Computed values

At the HSE06 on r²SCAN geometries level, an In atom (bonded to 5 O and 1 H; to 5 O without the defect; 1.99 Å from the defect) at an O vacancy holding two H (charge +2; as one H on metal and a hydroxyl; the missing O was bonded to 3 In; nearest metals In at 1.8 Å, In at 2.5 Å, In at 2.7 Å, Zn at 3.3 Å and In at 3.5 Å) in In-Ga-Zn oxide (amorphous, 3:1:1 metal atomic ratio) (remark: such values missed their lab check, which had only other elements; a learned potential made the glass) shows a ¹¹⁵In quadrupolar coupling constant C_Q of 217 MHz. At the r²SCAN level, (110) cleavage of cubic CaF2 (Fm-3m, cubic) (fluorite structure) (remark: this method missed its lab check; leaves out plastic flow and lattice trapping) shows a Griffith K_Ic for the least tough crack-front direction of 0.396 MPa m^0.5 and a mode I critical stress intensity factor from the Griffith criterion, maximized over crack-front directions of 0.417 MPa m^0.5. According to unimolecular rate theory on ωB97M-V//PBE0-D3(BJ), gaseous Mo(CH2CHCH2)Cp(CO)2 (p = 10 Pa, p(N2) = 100 Pa) (remark: this method missed its lab check on main-group rates; a ground state's spin is unsure) has a common logarithm of the upper bound to the total one-step unimolecular thermal decomposition rate in s⁻¹ at 100 °C of -7.6, a common logarithm of the upper bound to the total one-step unimolecular thermal decomposition rate in s⁻¹ at 200 °C of -2.1, a common logarithm of the upper bound to the total one-step unimolecular thermal decomposition rate in s⁻¹ at 300 °C of 1.5, a common logarithm of the upper bound to the total one-step unimolecular thermal decomposition rate in s⁻¹ at 400 °C of 4.0 and a conservative (lower-bound) decomposition temperature, total one-step unimolecular rate of 0.01 s⁻¹ of 200 °C. At the a collision-limit estimate on ωB97M(2)//PBE0-D3(BJ) level, the gas-phase reaction GeMe3(CF3) → GeMe3 + CF3 (remark: not checked against measurements) shows an upper-bound log10 k(p→∞) at 200 °C, with k in s⁻¹ of -19.3, an upper-bound log10 k(p→∞) at 300 °C, with k in s⁻¹ of -12.6 and an upper-bound log10 k(p→∞) at 400 °C, with k in s⁻¹ of -7.8.